Calculated properties

Compound, Symmetry, Case, Theory, Remark, Result
Pb4CdTe3Se2, C2/m, -, LDA, doubtful: the cell and its end members may not have kept one structure, "E_mix (ref. Pb4CdTe5 and Pb4CdSe5, both I4/m) 18.43 meV/atom"
ordered Ba0.5Ca0.5As, P-6m2, -, HSE06, -, lowest zone-centre optic mode frequency (negative when imaginary) 99.95 cm-1
Fe3GaSi2, P6/mmm, -, r2SCAN+SOC, -, electronic density of states near the Fermi level (within about 0.4 eV) 0.356 states/eV per atom; maximum local spin moment 1.998 μB; maximum on-site orbital magnetic moment (absolute value) 0.044 μB
TaMo2N3, Amm2, -, HSE12s, -, electronic density of states near the Fermi level (within about 0.2 eV) 0.424 states/eV per atom
Cs3Ag3Sb2, R-3m, -, r2SCAN, without LO-TO splitting, highest Γ-point phonon frequency 194 cm-1
FeTaTeSe2, Pm, -, HSE12, not the ground state, net magnetization 0.60 μ_B/atom
Pb2Ge3C, Cm, at 2 GPa, MACE-MPA-0 (machine-learned potential), -, volume 23.4 Å³ per atom
SrNiZnGe2, I4mm, -, r2SCAN, -, room-temperature resistivity 24.8 μΩ-cm
Ba2LaTaO6, R-3, +1.6% strain applied along the [1-100] axis, MACE-MPA-0 (machine-learned potential), "doubtful: the cells may differ in a second way, such as a distortion that only some of them made, so their differences needn't come from the stated change", energy relative to the unstrained structure 0.580 meV/atom; σ_uniaxial (tensile > 0) 1.733 GPa
Li3NbO4, I-42m, -, PET-OMat-S (machine-learned potential), -, polycrystalline shear modulus in the Voigt-Reuss-Hill approximation 33.72 GPa; aggregate Young's modulus Y (VRH) 85.04 GPa; C11 86.75 GPa; C12 44.85 GPa; C13 45.70 GPa; C33 87.57 GPa
Cr3C, Immm, -, MS1, -, electronic density of states near the Fermi level (within about 0.2 eV) 0.873 states/eV per atom; average vF 3.158 10⁵ m/s
Y2GaSi2, C2/m, -, r2SCAN, -, electronic density of states near the Fermi level (within about 0.4 eV) 0.425 states/eV per atom; ω_max(Γ) of the simulation cell 380.9 cm-1
ordered NaMgAs0.5Sb0.5, P4mm, -, optPBE-vdW, -, C13 16.81 GPa; C33 58.13 GPa; C44 15.25 GPa; Poisson's ratio (Hill) 0.251; polycrystalline longitudinal sound velocity 4.184 km/s; polycrystalline transverse sound velocity 2.414 km/s
YNbS4, P2/c, -, PET-MAD-S 1.6 (machine-learned potential), -, formation energy per atom -1.59 eV per atom
KCu2VO4, I-42m, -, PBEsol, -, formation energy per atom -1.53 eV per atom
Sr2MgP2, Cmc2_1, -, PET-MAD-S 1.6+D3(BJ) (machine-learned potential), -, elastic-constant Debye temperature TD 345.9 K
W3Pt6Co2Cu, Cmmm, -, r2SCAN, -, net magnetization 0.39 μ_B/atom
AgAlSeTe, Cc, -, PBEsol, -, electron effective mass m* 0.11 mₑ
ZnMoN2, P6_3/mmc, +0.5% biaxial strain parallel to (0001), AM05, -, volume 9.7 Å³ per atom
Hf2ZrCN2, P3m1, -, SCAN+rVV10, -, volume 11.9 Å³ per atom
ordered ZrTa0.5Nb2.5O6, P1, -, AM05, doubtful: it includes the strain energy of another functional's geometry, "E_mix (ref. ZrNb3O6 and ZrTa3O6, both R-3) -2.006 meV/atom"
ordered MnIn0.5Al0.5, P4/mmm, cell parameters taken from Mn2InGa, r2SCAN, doubtful; without LO-TO splitting, highest Γ-point phonon frequency 270 cm-1
TiIrMgAl, F-43m, -, r2SCAN, -, formation energy per atom -0.73 eV per atom
HfIrCu, Cmcm, -1.5% biaxial strain parallel to (010), r2SCAN, -, a 4.128 Å; length of lattice vector b 9.257 Å; cell parameter along the c axis 4.981 Å; density 15.15 g/cm³; mean NN distance 2.591 Å; smallest first-neighbour distance of hafnium 2.700 Å